| formula | symmetry | system | theory | remark | result |
|---|---|---|---|---|---|
| 3R-WS2 | R3m | - | LDA | doubtful: it includes the strain energy of another functional's geometry | energy relative to the trigonal prismatic (2H) structure 1.27 meV/atom |
| Sc2S2Se | Immm | shear strain of +4.5% between the [001] and [100] directions | HSE06 | - | electron effective mass 0.45 m_e |